With r²SCAN, we obtain for chalcopyrite BeSiN2 in I-42d (remark: without LO-TO splitting) a top optical phonon of 902 cm-1. With GGA-PBEsol, we obtain for HfV₅C₃N₃ in P3m1, #156 (remark: without LO-TO splitting) a top optical phonon of 745 cm-1. Calculations on BaSi in Cmcm, #63 with r²SCAN (remark: without LO-TO splitting) yield a top optical phonon of 329 cm-1. Calculations on CsAgHfF6 in P312 with GGA-PBEsol (remark: without LO-TO splitting) yield a top optical phonon of 566 cm-1. Calculations on GaAlPSb in Pmm2, #25 with GGA-PBEsol (remark: without LO-TO splitting) yield a top optical phonon of 396 cm-1. With GGA-PBEsol, we obtain for Ti₃N₄ in Pnma, #62 (remark: doubtful: differences from other cells or methods may come from unequal k-meshes, smearings or other settings; without LO-TO splitting) a top optical phonon of 788 cm-1. Calculations on LaTaNbIr2 in I-4m2 with PET-OMAD-S (machine-learned potential) (remark: without LO-TO splitting) yield a top optical phonon of 214 cm-1. With GGA-PBEsol, we obtain for Hf₄Al₂CN in P3̄m1, #164 (remark: without LO-TO splitting) a top optical phonon of 616 cm-1. Calculations on CaIr₂SiPb in I4mm, #107 with HSE12s (remark: without LO-TO splitting) yield a top optical phonon of 394 cm-1. With r²SCAN, we obtain for Zn3CdAl2P2N8 in P1 (remark: without LO-TO splitting) a top optical phonon of 963 cm-1. Calculations on Cu₂PtNiAl₂ in P4mm, #99 with PET-OMat-S (machine-learned potential) (remark: without LO-TO splitting) yield a top optical phonon of 308 cm-1. Calculations on TaPd₂Al in P4/mmm, #123 with HISS+SOC (remark: without LO-TO splitting) yield a top optical phonon of 293 cm-1.